Computed values

Formula & Symmetry & System & Method & Remark & Magnetic moment [Bohr magnetons per atom] \\
\hline
monoclinic Sr2IrInO6 & C2/m, No. 12 & under biaxial strain of +1.5% in the (001) plane & HSE06 & - & 0.20 \\
FePt2Pd6 & C2/m & - & AM05 & - & 0.55 \\
hexagonal chromium monoselenide & P63/mmc, No. 194 & - & r²SCAN & - & 2.00 \\
triclinic MnGe2O5 & P-1, No. 2 & - & vdW-DF2 & not the ground state & 0.62 \\